DFT results

| Compound | Symmetry | Theory | Remark | Energy relative to the I-4 ordering [meV per atom] |
|---|---|---|---|---|
| orthorhombic BeZnGe2N4 | Ama2, No. 40 | GGA-PBEsol | doubtful: it relaxed to a cell whose proportions differ from the given one's by over 8% | 65.04 |